Computed values

Ruddlesden–Popper (RP) compound Sr4Ti3O10, (001) film at +1% biaxial strain, space group Cmce, the ideal Ruddlesden-Popper cell's axes a ≤ b by DFT-LDA (remark: not checked against measurements; functionals disagree on whether it's polar; one mode may be slightly unstable) → ionic polarization from formal charges 0.0 μC/cm²
anatase TiO2 with 1 Y for Ti and 1 V for Ti in 8 formula units, lowest arrangement found, stress-free, space group Cm, the ideal anatase cell's axes a ≤ b by DFT (PBEsol) (remark: not checked against measurements; functionals give different space groups; the cell is polar, so this may be a frozen ferroelectric's response; includes local shifts around the defects) → ionic polarization from formal charges 7.0 μC/cm²
TiO2 (anatase, 8 f.u.) with Ti partially replaced by 2 Sc and 1 Mo, lowest in energy of the configurations sampled, Cm structure relaxed to zero stress, undistorted anatase axes a ≤ b by DFT (PBEsol) (remark: not checked against measurements; the cell is polar, so this may be a frozen ferroelectric's response; includes local shifts around the defects) → ionic polarization from formal charges 2.6 μC/cm²
perovskite CaTiO3 with 1 Ca vacancy and 1 O vacancy in 8 formula units, lowest arrangement found, stress-free, space group Pm, pseudocubic axes a ≤ b ≤ c by DFT-LDA (remark: not checked against measurements; functionals give different space groups; the cell is polar, so this may be a frozen ferroelectric's response; includes local shifts around the defects) → ionic polarization from formal charges 16.3 μC/cm²
coherent, periodic (110) multilayer of perovskite-phase SrTiO3 and BaTiO3, 1 and 1 cation planes in turn, stress-free, space group Pm, pseudocubic axes a ≤ b by DFT-LDA (remark: not checked against measurements; the cell is polar, so this may be a frozen ferroelectric's response; omits the quantum motion that keeps real SrTiO3 non-polar) → ionic polarization from formal charges 12.9 μC/cm²
rutile-phase TiO2 doped substitutionally with 1 Dy in place of Ti and interstitially with 1 H per 8 formula units, energetically most favorable arrangement found, stress-free (P1), referred to the ideal rutile cell with a ≤ b by DFT (PBEsol) (remark: not checked against measurements; the cell is polar, so this may be a frozen ferroelectric's response; undoped rutile TiO2 comes out much too soft; includes local shifts around the defects) → ionic polarization from formal charges 17.6 μC/cm²
rutile-phase TiO2 doped substitutionally with 1 Ga in place of Ti and interstitially with 1 H per 16 formula units, energetically most favorable arrangement found, stress-free (P1), referred to the ideal rutile cell with a ≤ b by DFT (PBEsol) (remark: not checked against measurements; the rutile cell can't hold a distortion that may lower it; the cell is polar, so this may be a frozen ferroelectric's response; undoped rutile TiO2 comes out much too soft; includes local shifts around the defects) → ionic polarization from formal charges 3.0 μC/cm²
4-formula-unit perovskite SrTiO3 cell containing 1 Sc and 1 Nb in place of Ti atoms, lowest-energy configuration found, zero stress, space group P1, pseudocubic axes with a ≤ b ≤ c by DFT (PBEsol) (remark: not checked against measurements; functionals disagree on how polar it is; the cell is polar, so this may be a frozen ferroelectric's response; omits the quantum motion that keeps real SrTiO3 non-polar; includes local shifts around the defects) → ionic polarization from formal charges 9.9 μC/cm²
rutile TiO2 supercell (16 formula units) containing 1 oxygen vacancy and 2 Al substituting for Ti, lowest arrangement found, (100) film at -1% biaxial strain, space group Cm, the ideal rutile cell's axes by DFT (PBEsol) (remark: not checked against measurements; the rutile cell can't hold a distortion that may lower it; the cell is polar, so this may be a frozen ferroelectric's response; undoped rutile TiO2 comes out much too soft; includes local shifts around the defects) → ionic polarization from formal charges 7.9 μC/cm²
Ruddlesden–Popper (RP) compound Sr3Ti2O7, (001) film at +3% biaxial strain, space group Cmc21, the ideal Ruddlesden-Popper cell's axes a ≤ b by r2SCAN+rVV10 (remark: not checked against measurements; the cell is polar, so this may be a frozen ferroelectric's response) → ionic polarization from formal charges 19.8 μC/cm²
rutile TiO2 supercell (12 formula units) containing 1 oxygen vacancy and 2 Lu substituting for Ti, minimum-energy configuration among those sampled, fully optimized, Pm symmetry, axes as in undistorted rutile, ordered a ≤ b by DFT-LDA (remark: not checked against measurements; the rutile cell can't hold a distortion that may lower it; the cell is polar, so this may be a frozen ferroelectric's response; undoped rutile TiO2 comes out much too soft; includes local shifts around the defects) → ionic polarization from formal charges 7.4 μC/cm²
rutile TiO2 supercell (8 formula units) containing 1 oxygen vacancy and 1 Mg substituting for Ti, pseudomorphic (110) film on MoO2, lowest-energy arrangement identified, space group P1, parent rutile axes, a ≤ b by DFT-LDA (remark: not checked against measurements; for one orientation of the dopants; the cell is polar, so this may be a frozen ferroelectric's response; undoped rutile TiO2 comes out much too soft; includes local shifts around the defects) → ionic polarization from formal charges 13.5 μC/cm²